At the DD-PBE0 on HSE06 geometries level, the vacancy–Ba complex (v(O)–Ba(Hf)) in monoclinic HfO2 (space group P21/c, #14) (charge -3, spin 1/2, on the O site with 3 Hf at a mean 2.08 Å, about C1 symmetry, nucleus: Ba with 7 O at 2.39 to 3.08 Å, part of the defect, 3.39 Å from the atom with the most spin) shows a C_Q(¹³⁷Ba) of -116 MHz and a net spin within the atom's Voronoi cell of 0.024 electrons.